Calculated properties

PBEsol run on NiPS3, sheet (remark: not the ground state) finished: mean distance to the nearest neighbour = 2.123 Å, height between the outermost atoms = 2.983 Å, lattice constant a = 5.735 Å
PBEsol run on RhFeGe [P-62m, hexagonal], shear strain of +6.75% between the [11-20] and [1-100] directions finished: mean distance to the nearest neighbour = 2.441 Å, shortest distance from Ge to its first shell of neighbours = 2.373 Å, longest distance from Ge to its first shell of neighbours = 2.692 Å
PBEsol run on cubic NbBaO3, shear strain of +4.5% between the [110] and [001] directions finished: mean distance to the nearest neighbour = 2.201 Å, shortest distance from O to its first shell of neighbours = 2.041 Å, longest distance from O to its first shell of neighbours = 2.041 Å
PBE run on Li2TaAsO6 [P4/m], on the lattice of Li2TaNbO6 finished: mean distance to the nearest neighbour = 2.033 Å, mean distance from the As site to its 6 nearest neighbours = 1.915 Å
PBEsol run on PbSi5 [C2/m, monoclinic], under biaxial strain of +3% in the (010) plane, other dimensions fixed finished: mean distance to the nearest neighbour = 2.433 Å, shortest distance from Pb to its first shell of neighbours = 2.660 Å, longest distance from Pb to its first shell of neighbours = 2.720 Å
PBEsol run on SnZrPb2O6 [Amm2, orthorhombic], using the Pb2TiSnO6 cell parameters finished: mean distance to the nearest neighbour = 2.091 Å, mean distance from the Zr site to its 6 nearest neighbours = 2.042 Å
rev-vdW-DF2 run on SiC [P63/mmc], on the lattice of GeC finished: mean distance to the nearest neighbour = 1.867 Å, mean distance from the Si site to its 3 nearest neighbours = 1.867 Å
r2SCAN run on CdPb3Te4 [Imma, orthorhombic], under biaxial strain of -2.4% in the (100) plane, other dimensions fixed finished: mean distance to the nearest neighbour = 3.033 Å, shortest distance from Pb to its first shell of neighbours = 3.087 Å, longest distance from Pb to its first shell of neighbours = 3.271 Å
PBEsol run on InBaSb [I4_1md, tetragonal], using the BaInAs cell parameters finished: mean distance to the nearest neighbour = 2.972 Å, mean distance from the Sb site to its 3 nearest neighbours = 2.722 Å
PBE run on Ni3Co3RuFe [P-4m2, tetragonal], +2% axial strain along [100] at fixed cross-section finished: mean distance to the nearest neighbour = 2.504 Å, shortest distance from Ru to its first shell of neighbours = 2.533 Å, longest distance from Ru to its first shell of neighbours = 2.577 Å
PBE run on HfMoN2 [P4/mmm], on the lattice of HfZrN2 finished: mean distance to the nearest neighbour = 2.281 Å, mean distance from the Mo site to its 6 nearest neighbours = 2.283 Å
PBEsol run on ZrTiO4 [Cmmm], +1.6% biaxial strain in the (100) plane, other dimensions held finished: mean distance to the nearest neighbour = 2.002 Å, shortest distance from Ti to its first shell of neighbours = 1.963 Å, longest distance from Ti to its first shell of neighbours = 2.022 Å
PBE run on fluorite-type Ga2Pt finished: mean distance to the nearest neighbour = 2.602 Å, lattice constant a = 6.010 Å, mean distance from the Ga site to its 4 nearest neighbours = 2.602 Å; vs observed: a = 5.92 Å (fluorite, 298 K)
PBEsol run on Cu3Pt2Co3 [P4mm, tetragonal], shear strain of +5.4% between the [001] and [110] directions finished: mean distance to the nearest neighbour = 2.482 Å, shortest distance from Co to its first shell of neighbours = 2.413 Å, longest distance from Co to its first shell of neighbours = 2.743 Å
PBEsol run on BiAsSe2Te, free-standing 2D crystal finished: mean distance to the nearest neighbour = 2.786 Å, height between the outermost atoms = 7.010 Å, lattice constant a = 4.005 Å, mean distance from the As site to its 6 nearest neighbours = 2.803 Å
PBEsol run on BaSb2O6 [P-31m, trigonal], under biaxial strain of +1.6% in the (0001) plane, other dimensions fixed finished: mean distance to the nearest neighbour = 2.107 Å, shortest distance from O to its first shell of neighbours = 2.028 Å, longest distance from O to its first shell of neighbours = 2.028 Å
PBEsol run on CrMo2VN4 [P-6m2, hexagonal], shear strain of +1.8% between the [11-20] and [0001] directions finished: mean distance to the nearest neighbour = 2.044 Å, shortest distance from Cr to its first shell of neighbours = 1.995 Å, longest distance from Cr to its first shell of neighbours = 2.037 Å
LDA run on Bi2Mg2Ba [P-3m1, trigonal], +2.4% axial strain along [0001] at fixed cross-section finished: mean distance to the nearest neighbour = 3.056 Å, shortest distance from Bi to its first shell of neighbours = 2.934 Å, longest distance from Bi to its first shell of neighbours = 2.964 Å
PBE run on GaScO3 [R3c, rhombohedral], using the InGaO3 cell parameters finished: mean distance to the nearest neighbour = 2.003 Å, mean distance from the Sc site to its 6 nearest neighbours = 2.159 Å
LDA run on zinc blende GaSb [F-43m, cubic], under biaxial strain of +2.4% in the (110) plane, other dimensions fixed finished: mean distance to the nearest neighbour = 2.655 Å, shortest distance from Sb to its first shell of neighbours = 2.655 Å, longest distance from Sb to its first shell of neighbours = 2.674 Å
PBEsol run on Ge2N2O [Cmc21], -1.6% biaxial strain in the (001) plane (remark: doubtful) finished: mean distance to the nearest neighbour = 1.787 Å, shortest distance from Ge to its first shell of neighbours = 1.762 Å, longest distance from Ge to its first shell of neighbours = 1.830 Å
PBE run on LuTaN2F2 [P-4m2] (remark: doubtful) finished: mean distance to the nearest neighbour = 2.052 Å
PBEsol run on GaYN2 [P-4m2, tetragonal], using the InGaN2 cell parameters finished: mean distance to the nearest neighbour = 2.005 Å, mean distance from the Y site to its 4 nearest neighbours = 2.163 Å
PBE run on ordered GaP0.4As0.4Sb0.2 [R3m, rhombohedral], under biaxial strain of +3% in the (0001) plane, other dimensions fixed finished: mean distance to the nearest neighbour = 2.479 Å, shortest distance from As to its first shell of neighbours = 2.508 Å, longest distance from As to its first shell of neighbours = 2.547 Å